Computed values

[r²SCAN+D3(BJ)] CsTiO6I (space group No. 149), -1% biaxial strain in the (0001) plane: static k value = 9.2
[r²SCAN+D4] K3RbBr4 (space group Cmmm): cell volume per atom = 37.0 Å³/atom
[PET-OMAD-S (machine-learned potential)] ordered PbGe1.5Si1.5 (space group No. 6): cell volume per atom = 25.3 Å³/atom
[DFT-r2SCAN] Rb2KAu3Bi2 intermetallic (space group No. 166), at 3 GPa (remark: doubtful): static k value = 17.1
[MACE-MPA-0 (machine-learned potential)] ZrNbMoPd intermetallic (space group No. 216): arithmetic mean of the Voigt and Reuss shear moduli = 40.11 GPa, polycrystalline Young's modulus (Hill) = 111.9 GPa, c11 = 231.6 GPa, c12 = 151.4 GPa, c44 = 40.12 GPa, Poisson's ratio (Hill) = 0.395
[TM] ordered ZrSi0.5Ge0.5 (space group No. 31): calculated E_gap = 0.00 eV
[HISS] ordered IrPTe0.75S0.25 (space group No. 146): calculated lowest direct bandgap = 2.684 eV
[PET-MAD-S 1.6 (machine-learned potential)] SnCGeSi5 (space group No. 25), +6.75% shear strain between [001] and [010]: softest optical mode frequency at q = 0 (negative if unstable) = 78.56 cm⁻¹
[DSH] MgB2C2 (space group Pnnm): calculated lowest direct bandgap = 2.787 eV
[DFT-r2SCAN] Mg2InNbO6 (magnesium indium niobium oxide) (space group No. 146): softest optical mode frequency at q = 0 (negative if unstable) = 167.8 cm⁻¹
[DFT-PBEsol] Mg2PbGeAs4 (space group No. 82) (remark: without LO-TO splitting): maximum zone-center phonon frequency (no LO-TO splitting) = 297 cm⁻¹
[r²SCAN+rVV10] Ge2S2SeTe (space group P3m1) (remark: without LO-TO splitting): maximum zone-center phonon frequency (no LO-TO splitting) = 374 cm⁻¹